Relaxed structures from a DFT study of the aqueous cleavage of the Si-Si bond of Si(SiH3)(OH)2-SiH3 (a cluster model of silicon) by water; 4 further explicit waters

They can include metastable forms and fragments. Learned potentials proposed many of the starting structures.

The reactants' complex (18 H, 7 O and 3 Si atoms, singlet), relaxed in B3LYP-D4 in a continuum of water:
28
pbc="F F F"
O -0.004 -1.193 0.921
Si 0.217 -1.178 -0.727
O 0.619 0.338 -1.276
Si 2.09 -2.543 -1.11
Si -1.782 -1.888 -1.76
O 1.721 1.979 0.787
O -0.877 2.677 1.135
O -2.016 0.287 1.836
O -1.425 2.047 -1.477
O 2 -0.174 2.53
H -0.791 -0.687 1.282
H -2.807 0.177 1.286
H 3.281 -1.991 -0.408
H 2.393 -2.62 -2.564
H 1.843 -3.921 -0.608
H -2.935 -1.082 -1.273
H -1.704 -1.75 -3.239
H -2.047 -3.317 -1.439
H 1.489 1.446 -0.004
H 1.922 1.296 1.468
H -1.003 3.513 1.608
H 0.104 2.511 1.105
H 1.319 -0.645 1.995
H -1.682 1.195 1.628
H -1.325 2.43 -0.572
H -1.289 2.788 -2.087
H -0.128 0.982 -1.435
H 2.817 -0.679 2.396

The products' complex (18 H, 7 O and 3 Si atoms, singlet), relaxed in B3LYP-D4 in a continuum of water:
28
pbc="F F F"
O 0.025 1.509 1.068
Si -0.769 1.311 -0.35
O -0.053 0.226 -1.348
Si -0.886 3.36 -1.471
Si 3.327 0.808 -0.958
O 0.578 -0.884 2.22
O -2.286 0.764 0.087
O 0.628 -2.132 -0.214
O -2.214 -1.299 2.039
O -1.735 -3.35 0.272
H 0.283 0.694 1.573
H 4.789 1.057 -0.877
H -1.513 4.39 -0.601
H -1.712 3.22 -2.7
H 0.468 3.832 -1.864
H 2.886 0.117 0.275
H 2.624 2.105 -1.094
H 3.051 -0.044 -2.14
H 0.789 -1.424 1.42
H 1.298 -1.032 2.852
H -2.351 -0.557 1.411
H -2.893 0.499 -0.622
H 0.215 -0.662 -0.992
H 1.301 -2.702 -0.615
H -1.278 -1.195 2.311
H -2.012 -2.645 0.912
H -0.198 -2.68 -0.128
H -2.362 -3.283 -0.464

An intermediate (18 H, 7 O and 3 Si atoms, singlet), relaxed in B3LYP-D4 in a continuum of water:
28
pbc="F F F"
O 2.074 0.876 0.776
Si 1.32 0.519 -0.659
O 1.159 -1.13 -0.659
Si 2.578 1.275 -2.487
Si -2.604 -0.261 -2.169
O 1.488 -0.646 3.007
O -1.035 -0.842 2.555
O -1.534 1.518 1.698
O -0.187 1.141 -0.636
O -1.07 -2.299 0.454
H 2.355 1.786 0.96
H 1.947 -1.69 -0.727
H 1.836 1.011 -3.747
H 3.892 0.583 -2.549
H 2.816 2.738 -2.371
H -4.008 0.323 -2.26
H -2.993 -1.543 -1.422
H -2.544 -0.878 -3.56
H 1.698 -0.163 3.822
H 1.783 -0.063 2.268
H -0.037 -0.782 2.791
H -1.1 -1.449 1.722
H -2.466 1.679 1.48
H -1.302 0.103 2.245
H -0.954 0.72 -1.222
H -1.062 1.473 0.827
H -0.255 -1.964 0.009
H -1.796 -2.039 -0.146

An intermediate (18 H, 7 O and 3 Si atoms, singlet), relaxed in B3LYP-D4 in a continuum of water:
28
pbc="F F F"
O 0.834 -0.957 0.505
Si -0.492 -0.894 -1.006
O -1.019 -2.312 -0.263
Si 1.379 -0.926 -2.446
Si -2.094 -0.923 -2.857
O -0.191 -1.13 2.945
O 0.265 2.45 1.182
O -0.275 1.491 3.694
O -0.992 0.576 -0.319
O 2.576 1.072 0.775
H 1.505 -0.22 0.563
H -1.831 -2.688 -0.63
H 1.607 -2.331 -2.893
H 2.667 -0.42 -1.893
H 1.078 -0.133 -3.673
H -2.232 0.406 -3.532
H -3.493 -1.34 -2.515
H -1.664 -1.866 -3.938
H 0.432 -1.044 1.422
H -1.106 -1.448 2.918
H 0.006 3.335 0.885
H -0.227 1.809 0.607
H -0.249 -0.193 3.267
H -0.067 1.933 2.834
H -1.758 0.989 -0.742
H 0.46 1.721 4.282
H 1.876 1.757 0.894
H 3.006 1.287 -0.067
